PBE+D3(BJ) run on TaNbW2Se3S5 (Pm, monoclinic) finished: ΔHf = -0.9 eV per atom